{"compound": "Ba2TiSnS6", "space_group": "R-3", "method": "r2SCAN meta-GGA", "remark": "doubtful: the cell and its end members may not have kept one structure", "excess enthalpy over a mechanical mixture of R-3c BaSnS3 and R-3c BaTiS3 [meV/atom]": 24.35}